With HSE06 + spin-orbit coupling, we obtain for rhombohedral CsGeBr3 (R3m) a undoped Seebeck coefficient (900 K) of 259 μV/K.
Calculations on triclinic Cr<sub>2</sub>SrBa<sub>2</sub>O<sub>8</sub> (P1, #1) with r2SCAN+U (remark: has imaginary modes) yield a most imaginary phonon frequency of -24 cm-1, a highest phonon frequency of 916 cm-1 and a highest longitudinal phonon frequency at gamma of 906 cm-1.
With r²SCAN, we obtain for orthorhombic Mo<sub>3</sub>Gd<sub>2</sub>O<sub>12</sub> a vibrational free energy (50 K) of 68 meV/atom, a vibrational free energy (100 K) of 65 meV/atom, a vibrational free energy (200 K) of 53 meV/atom, a vibrational free energy (298 K) of 32 meV/atom, a vibrational free energy (600 K) of -66 meV/atom and a vibrational free energy (1000 K) of -250 meV/atom.
With r2SCAN+rVV10, we obtain for monoclinic Nb<sub>2</sub>Te<sub>3</sub> (C2/m, #12) a mean phonon frequency (Nb) of 161 cm-1 and a mean phonon frequency (Te) of 128 cm-1.
With r2SCAN + spin-orbit coupling, we obtain for electrons in the conduction band of orthorhombic AuLaBaTe<sub>2</sub>Se (Cmcm, #63) (remark: The undoped crystal's own electrons and holes change the coefficient by 10 μV/K or more up to 10¹⁸ per cm³ at 900 K, and the second set's often at heavier doping and lower temperature too. Those values hang on the gap, and on giving electrons and holes the same relaxation time. r2SCAN usually makes a gap too narrow. HSE06 gives these bands a gap of 1.31 eV) a Seebeck coefficient at 900 K (doping 1e+18 per cm³) of -621 μV/K, a Seebeck coefficient at 900 K (doping 1e+19 per cm³) of -434 μV/K, a Seebeck coefficient at 900 K (doping 1e+20 per cm³) of -244 μV/K and a Seebeck coefficient at 900 K (doping 1e+21 per cm³) of -92 μV/K.
Calculations on rhombohedral CrGeTe<sub>3</sub> (R-3, #148) (at 300 K) with r2SCAN+rVV10 yield a cubic forces at classical thermal displacements percent of harmonic of 17, a four phonon percent of heat carrying phonons scattering of 6 and a tunnelling percent of conductivity of 1.
With r²SCAN, we obtain for rhombohedral NbRbF<sub>6</sub> (R-3, #148) a highest phonon frequency of 690 cm-1, a highest longitudinal phonon frequency at gamma of 690 cm-1, a mean phonon frequency of 258 cm-1, a Debye temperature of the mean phonon frequency of 494 K, a widest phonon gap of 273 cm-1 and a zero point energy of 47.9 meV/atom.
Calculations on orthorhombic Ag<sub>2</sub>S (P2<sub>1</sub>2<sub>1</sub>2, #18) with r2SCAN+rVV10 yield a rms displacement along one axis at 0 K (Ag) of 0.050 Å and a rms displacement along one axis at 0 K (S) of 0.056 Å.